{"formula": "V_O + 2 H near the a-Al2O3/a-InGaZnO4 interface", "case": "1.4 Å deep in a-Al2O3, measured from interface 2", "xc": "r2SCAN", "remark": "one site in one model; a nearby site is lower; a lower state of another sort isn't counted; a lower structure may be missing; the passivant doesn't stay bonded at the defect; includes a wider rearrangement of the stack; an unsure charge correction; not checked against measurements", "binding energy (positive if bound) relative to 2 separate atoms of interstitial H 5.2 Å into the amorphous Al2O3, Fermi level at the VBM of amorphous InGaZnO4 [eV]": -0.23, "binding energy (positive if bound) relative to 2 separate atoms of interstitial H 5.2 Å into the amorphous Al2O3, Fermi level at mid-gap of amorphous InGaZnO4 [eV]": -0.23, "E_bind (>0 if bound) with respect to 2 separate H_i at 5.2 Å inside a-Al2O3, EF at the a-InGaZnO4 conduction-band minimum [eV]": -0.23}